DFT results

C on Si's site near Si on Ti's site in hexagonal Ti<sub>5</sub>Si<sub>3</sub> (P6<sub>3</sub>/mcm) (replacing a single Ti atom at Wyckoff position 4d) was studied in RPBE (remark: not checked against measurements; probably only metastable against splitting into two defects), where its formation energy relative to that of interstitial C next to a vacancy of Ti, vacancy on the 4d Ti site equals -0.59 eV.